compound & case & method & remark & IP [eV] \\
\hline
Te$_2$W & 2D sheet & PBE+SOC & - & 4.41 \\
S$_2$W & 2D sheet, uniaxial strain ε$_{xx}$ = +4.5%, x ∥ shortest lattice vector & PBE & - & 5.61 \\
S$_4$SnZr & 2D sheet, -0.5% equibiaxial in-plane strain & PBEsol & - & 6.48 \\
InS & sheet, +1.6% biaxial strain in its plane & PBEsol & - & 6.31 \\
ordered In$_{0.5}$Ga$_{0.5}$Se & 2D sheet & HSE06 & doubtful & 6.49 \\
SnSSe & sheet & HSE03 & doubtful & 6.42 \\
ordered W$_{0.25}$Mo$_{0.75}$O$_3$ & 2D sheet, in-plane uniaxial ε = +0.5%, ⊥ shortest lattice translation & HSEsol & doubtful & 9.09 \\
ZrMoS4 & sheet & r²SCAN & - & 6.31 \\
Ge2Bi3SbTe8 & sheet, -1.5% biaxial strain in its plane & PBEsol & - & 4.99 \\
GeSb2Se4 & sheet, -1% uniaxial strain in its plane, at right angles to a shortest lattice vector & RPBE & doubtful & 4.69 \\
MoSe$_2$ & 2D sheet & PBEsol+SOC & - & 5.29 \\
ordered ZrSSe$_{0.5}$Te$_{0.5}$ & 2D sheet & RPBE & - & 5.54 \\
GeSSe & sheet, +1% biaxial strain in its plane & PBE+D3(BJ) & doubtful & 6.04 \\
PtS$_2$ & 2D sheet & PBE & - & 6.34 \\
ordered In$_{0.5}$Ga$_{0.5}$S & 2D sheet & r²SCAN & doubtful & 6.39 \\
W2SSe3 & sheet, +2% uniaxial strain in its plane, at right angles to a shortest lattice vector & HSE06@PBE & doubtful & 5.30 \\
CdSSeSn & 2D sheet, -1.6% equibiaxial in-plane strain & HSE06 & doubtful & 4.05 \\
Ga$_3$SeTe$_2$ & 2D sheet & PBE0@PBE & doubtful & 5.92 \\
OPb & 2D sheet & LDA & doubtful & 4.71 \\
In$_6$S$_2$Se$_3$Te & 2D sheet & LAK & doubtful & 6.16 \\
B$_3$NP$_2$ & 2D sheet & HSE06@PBE & - & 4.63 \\
Se$_2$Sn & 2D sheet, +2% equibiaxial in-plane strain & RPBE & - & 5.95 \\
In5GaTe2Se4 & sheet, +1.5% biaxial strain in its plane & LAK & doubtful & 5.98 \\
Mg4I5Br3 & sheet, +4.5% biaxial strain in its plane & PBEsol & - & 6.76 \\